## MgMnO4Zn (Imma, #74)
r2SCAN+U results
electron DOS effective mass: 2.1 m0
effective density of states in the conduction band at 300 K: 7.9e+19 cm^-3
ΔE to next CB (same spin): 0.00 eV
hole effective mass m_p*: 2.3 m0
hole density-of-states effective mass: 4.9 m0
valence band effective density of states N_v at 300 K: 2.7e+20 cm^-3

## Au2CuMg (Fm-3m, #225)
DFT-r2SCAN results
450 nm reflectance: 69 %
550 nm reflectance: 68 %
633 nm reflectance: 82 %
650 nm reflectance: 84 %